Simulation summary

Within RPBE at r2SCAN's lattice, O_{C}-B_{Si} in β-carborundum (3C polytype, defect charge +1, C_3v-symmetric configuration) is found to have a ⟨d(B–C)⟩ over 3 C neighbors of the defect B of 1.632 Å and a ⟨d(O–Si)⟩ over 3 Si neighbors of the defect O of 1.860 Å.